formula	symmetry	method	longitudinal (P-wave) modulus fed into AMSET [GPa]
CuGaSeS	I2₁2₁2₁	strained cells' stresses (r²SCAN)	124